First-principles data

compound & system & method & remark & C_Q (e²qQ/h) of ¹¹⁵In [MHz] & asymmetry parameter of the nuclear quadrupole interaction \\
\hline
InGaZnO4 quenched into the amorphous state at 3 K ps⁻¹ & In atom (with a share of the trapped electrons; neighbours O at 2.08, 2.26, 2.27 and 2.49 Å; nearest metal Ga at 2.61 Å; 1.78 Å from the defect) at an O vacancy (charge 0; the missing O was bonded to 1 In, 1 Ga and 1 Zn; nearest metals Ga at 1.5 Å, Zn at 1.8 Å, In at 1.8 Å, In at 3.4 Å and Zn at 3.4 Å) & HSE06 on r2SCAN geometries & such values missed their lab check, which had only other elements; a learned potential made the glass & -436 & 0.66 \\